Computed values

LiAgCdSiO4 [I-4, No. 82], Pd incorporated on the Ag sublattice
functional: r2SCAN+rVV10, against HSE06's band edges
donor energy level below the bottom of the conduction band: 1.22 eV
distance of the deepest charge transition level from the closer band edge: 1.13 eV
acceptor-related emission peak energy: 0.17 eV
classical capture barrier: 0.01 eV

orthorhombic bismuth orthotantalate, Zn incorporated on the Bi sublattice
functional: r2SCAN, against HSE06's band edges
donor energy level below the bottom of the conduction band: 3.78 eV
Zn acceptor level above the valence band maximum: 0.67 eV
distance of the deepest charge transition level from the closer band edge: 0.67 eV

ferroelectric lithium metaniobate [R3c, No. 161], H interstitial
functional: r2SCAN, against HSE06's band edges
donor energy level below the bottom of the conduction band: 0.71 eV
distance of the deepest charge transition level from the closer band edge: 0.71 eV
defect formation energy of the +1 hydrogen interstitial at the valence band edge with respect to gaseous H2: -2.62 eV

Ag2CdSiSeS3 [Cm], P on S's site
functional: r2SCAN, against HSE06's band edges
donor energy level below the bottom of the conduction band: 1.53 eV
distance of the deepest charge transition level from the closer band edge: 0.74 eV
EA − EV of the dopant: 1.12 eV

indium gallium telluride (InGa2Te3) [C2/m, No. 12], Cd incorporated on the In sublattice
functional: r2SCAN+rVV10, against HSE06's band edges
donor energy level below the bottom of the conduction band: 1.64 eV
acceptor level above the VBM: 0.32 eV
distance of the deepest charge transition level from the closer band edge: 0.32 eV
classical capture barrier: 2.57 eV

Ba3In8Al6Si6O35F2 [C2, No. 5], antisite Al on the Si sublattice
functional: r2SCAN, against HSE06's band edges
donor energy level below the bottom of the conduction band: 3.31 eV
acceptor level above the VBM: 0.88 eV
distance of the deepest charge transition level from the closer band edge: 0.88 eV

Y2Al25N27 [Imm2], Be on Al's site
functional: r2SCAN, against HSE06's band edges
donor energy level below the bottom of the conduction band: 3.58 eV
acceptor level above the VBM: 1.26 eV
distance of the deepest charge transition level from the closer band edge: 1.26 eV

MgGa2O4 [P2/c], interstitial H
functional: r2SCAN, against HSE06's band edges
donor energy level below the bottom of the conduction band: 0.51 eV
distance of the deepest charge transition level from the closer band edge: 0.51 eV
acceptor level above the VBM: 4.14 eV
defect formation energy of the +1 hydrogen interstitial at the valence band edge with respect to gaseous H2: -1.64 eV

sulvanite-type copper tantalum telluride, H interstitial
functional: r2SCAN+rVV10, against HSE06's band edges
donor energy level below the bottom of the conduction band: 1.24 eV
acceptor level above the VBM: 0.91 eV
distance of the deepest charge transition level from the closer band edge: 0.80 eV
formation energy of H_i⁺ at the VBM: 1.29 eV

zinc silicon nitride [I-42d, No. 122], Ar interstitial
functional: r2SCAN, against HSE06's band edges
donor energy level below the bottom of the conduction band: 2.43 eV
distance of the deepest charge transition level from the closer band edge: 2.16 eV

silicon diarsenide [Pnma, No. 62], H interstitial
functional: r2SCAN+rVV10, against HSE06's band edges
donor energy level below the bottom of the conduction band: 0.74 eV
acceptor level above the VBM: 1.03 eV
distance of the deepest charge transition level from the closer band edge: 0.74 eV
formation energy of H_i⁺ at the VBM: 0.65 eV

chalcopyrite BeSiAs2 [I-42d], interstitial H
functional: r2SCAN+rVV10, against HSE06's band edges
donor energy level below the bottom of the conduction band: 0.83 eV
acceptor level above the VBM: 0.82 eV
distance of the deepest charge transition level from the closer band edge: 0.82 eV
formation energy of H_i⁺ at the VBM: 1.37 eV

tin niobium tungsten oxide (Sn4Nb8W5O39) [P4, No. 75], N incorporated on the O sublattice
functional: r2SCAN, against HSE06's band edges
donor energy level below the bottom of the conduction band: 1.40 eV
EA − EV of the dopant: 0.81 eV
distance of the deepest charge transition level from the closer band edge: 0.81 eV

MgCdTe2 [I-42d], Sb on Te's site
functional: r2SCAN+rVV10, against HSE06's band edges
donor energy level below the bottom of the conduction band: 2.23 eV
acceptor level above the VBM: 0.80 eV
distance of the deepest charge transition level from the closer band edge: 0.80 eV
acceptor-related emission peak energy: 1.35 eV
classical capture barrier: 1.51 eV

HgBe2Te3 [I-4m2], interstitial H
functional: r2SCAN+rVV10, against HSE06's band edges
donor energy level below the bottom of the conduction band: 1.43 eV
acceptor level above the VBM: 0.49 eV
distance of the deepest charge transition level from the closer band edge: 0.49 eV
formation energy of H_i⁺ at the VBM: 1.39 eV

Y3SbO7 [Cmcm, No. 63], Cl interstitial
functional: r2SCAN, against HSE06's band edges
donor energy level below the bottom of the conduction band: 3.38 eV
acceptor level above the VBM: 1.84 eV
distance of the deepest charge transition level from the closer band edge: 1.84 eV